Simulation summary

[r2SCAN] trigonal SrZrV2O8 (P-3m1): mean Bader charge (Sr) = 1.71 e, mean Bader charge (Zr) = 2.75 e, mean Bader charge (V) = 2.28 e, mean Bader charge (O) = -1.13 e
[r2SCAN+rVV10] orthorhombic C10H10N4O6 (Fdd2): mean Bader charge (C) = 0.20 e, mean Bader charge (H) = 0.25 e, mean Bader charge (O) = -0.58 e, mean Bader charge (N) = -0.25 e
[r2SCAN] tetragonal SrPd2As2 (P4/nmm): mean Bader charge (Sr) = 1.44 e, mean Bader charge (Pd) = -0.38 e, mean Bader charge (As) = -0.34 e
[r2SCAN+rVV10] In4SnTe7 (Pmn21): mean Bader charge (In) = 0.80 e, mean Bader charge (Sn) = 0.68 e, mean Bader charge (Te) = -0.55 e
[r2SCAN] tetragonal SrMg8Al4 (I4/mmm): mean Bader charge (Sr) = 1.23 e, mean Bader charge (Al) = -2.48 e
[r2SCAN] Pd4Cu3In (P4/mmm): mean Bader charge (Pd) = -0.36 e, mean Bader charge (Cu) = 0.21 e, mean Bader charge (In) = 0.78 e
[r2SCAN] K3Cu3Th2S7 (Cmcm): mean Bader charge (K) = 0.83 e, mean Bader charge (Cu) = 0.44 e, mean Bader charge (Th) = 2.31 e, mean Bader charge (S) = -1.20 e
[r2SCAN] orthorhombic Lu4Ni13C4 (Cmmm): mean Bader charge (Lu) = 1.68 e, mean Bader charge (Ni) = -0.22 e, mean Bader charge (C) = -0.98 e
[r2SCAN] Ba5In2 (C2/c): mean Bader charge (Ba) = 0.90 e, mean Bader charge (In) = -2.14 e
[r2SCAN] cubic NiPt2S4 (Fd-3m): mean Bader charge (Ni) = 0.49 e, mean Bader charge (Pt) = 0.51 e, mean Bader charge (S) = -0.38 e
[r2SCAN] orthorhombic Y2Co2Cu (Immm): mean Bader charge (Y) = 1.48 e, mean Bader charge (Co) = -1.05 e, mean Bader charge (Cu) = -0.85 e
[r2SCAN] LaAl8 (I4/mmm): mean Bader charge (La) = 0.96 e, mean Bader charge (Al) = -0.12 e
[r2SCAN] cubic Laves phase NbCo2: mean Bader charge (Nb) = 0.90 e, mean Bader charge (Co) = -0.45 e
[r2SCAN] rhombohedral VMn4Co10Si5 (R-3m): mean Bader charge (V) = 1.10 e, mean Bader charge (Mn) = 0.63 e, mean Bader charge (Co) = -0.40 e, mean Bader charge (Si) = 0.08 e
[r2SCAN+rVV10] monoclinic CsUV3O11 (P2_1/c): mean Bader charge (Cs) = 0.92 e, mean Bader charge (U) = 3.04 e, mean Bader charge (V) = 2.33 e, mean Bader charge (O) = -0.99 e
[r2SCAN] orthorhombic Tb2OsB6 (Pbam): mean Bader charge (Tb) = 1.63 e, mean Bader charge (Os) = -0.12 e, mean Bader charge (B) = -0.52 e